[r2SCAN+rVV10//rev-vdW-DF2] Ru(C2H5)Cp(CO)2 adsorbed on Ru(0001) precovered with 7.5 H per nm², 1.59 nm² surface supercell (remark: the same calculation in rev-vdW-DF2 missed its lab check on clean surfaces): surface binding energy of the adsorbate, Eb (negative if bound) = -3.08 eV, change in adsorption energy relative to the clean surface (positive = weaker binding) = 0.24 eV
[HSE06 on r2SCAN geometries] underdense amorphous InGaZnO4 of density 5.53 g/cm³, O atom (bonded to 1 In and 2 Ga at 1.89 to 2.07 Å), defect-free, melt-quenched sample 6 (remark: such values missed their lab check; a learned potential made the glass): electric quadrupole coupling constant C_Q of the O-17 nucleus = 6.33 MHz
[r2SCAN with half a core hole] a-In–Ga–Zn–O with cation ratio In:Ga:Zn = 1:3:2, O atom (neighbours Ga at 1.87 Å (which has 4 O), In at 2.08 Å (5 O), In at 2.48 Å (6 O)), pristine structure from quench run 1, 1 eV line broadening, absolute energy scale set by the measured peak of ZnO (remark: such values missed their lab check; a learned potential made the glass): O K-edge absorption threshold (taken at a cross-section of 0.25 Mb) = 531.18 eV, centroid energy of the O K-edge absorption spectrum between 528 and 548 eV = 538.43 eV, O K-edge NEXAFS peak position (1st of 3) = 534.1 eV, O K-edge NEXAFS peak energy (2nd peak out of 3) = 536.6 eV, O K-edge absorption peak energy (3rd of 3 peaks) = 539.9 eV
[transition-state theory on HSE06-D3(BJ)//r2SCAN+rVV10] amorphous HfO2 surface with an OH density of 6.7 nm⁻², methoxo(methyl)bis(methylcyclopentadienyl)hafnium adsorbed on a full inhibitor layer of acetic acid (bound by AcOH + OH* → C2H3O2* + H2O; 6.7 per nm²), less one molecule per cell,, cell footprint 1.19 nm², gas pressure set to 10 Pa (remark: not checked against measurements; one patch of a glass that a learned potential made; with estimated vibrations): log10(θ) at adsorption-desorption equilibrium for the intact molecule, 250 °C, reactions ignored = -7.7
[rev-vdW-DF2//r2SCAN+rVV10] amorphous SiO2 with a methylated surface, used as a model of SiOCH, having 2.8 Si-CH3 and 1.4 OH per square nanometer, inhibitor layer of butyl(dimethylamino)dimethylsilane (bound by SiMe2(nBu)(NMe2) + H* → SiC6H15* + C2H7N), 1.45 nm² surface unit cell (remark: r2SCAN+rVV10 missed its lab check on layers' densities and losses; another form might fill its gaps; one patch of a glass that a learned potential made; the slab may have a lower form): differential adsorption reaction energy per molecule, 0 → 0.7 molecules/nm² (negative = exothermic) = -1.19 eV, differential adsorption reaction energy per molecule, 0.7 → 1.4 molecules/nm² (negative = exothermic) = 0.24 eV
[rev-vdW-DF2 on r2SCAN+rVV10 geometries] Al2O3 with an amorphous structure, reaction Al-O + NH3 → Al-NH2 + H-O of one molecule with one Al-O bond, local geometry of one bond selected for a low transition state: length 1.83 Å, Al–O–Al angles involving it 118° and 148°, 5 O nearest neighbours at the attacked Al, 3 Al at the leaving O (remark: the same calculation in r2SCAN+rVV10 missed its lab check on reaction energies; a learned potential made the glass; other bonds change too; the search is unsure in glasses with a metal; includes a lasting rearrangement of the glass): product-state energy with the free molecule plus empty glass as the zero of energy (negative = more stable) = 0.24 eV
[r2SCAN+rVV10] bare Si(100), with buckled dimers (p(2×2)), N atom (in C2H6N; bonded to 2 C, and to Si of the surface) of the adsorbed product of the step SiMe3(NMe2) → SiMe3* + NMe2*, coverage 0.85 per nm² (remark: the product may have lower forms): bond length d(N-C) = 1.45 Å, adsorbate–surface N–Si bond length = 1.73 Å, vertical offset Δz from the highest non-H atom of the pre-adsorption surface = 1.4 Å
[r2SCAN+rVV10//rev-vdW-DF2] the reaction COH* → OH* + C* on Mo(110) (remark: not checked against measurements): ΔE_rxn (species adsorbed separately) = -1.63 eV
[r2SCAN+rVV10//rev-vdW-DF2] SiBrCl2* → SiCl2* + Br* on the Si-terminated C54-TiSi2(111) surface (remark: the same calculation in rev-vdW-DF2 missed its lab check): activation barrier relative to the adsorbed reactant = 0.13 eV